Calculated properties

## Hf2ZnHgO6 (R3)
DFT (PBE) results
remark: doubtful: the cell and its end members may not have kept one structure
mixing energy relative to HfZnO3 and HfHgO3 in the R32 structure: -11.78 meV/atom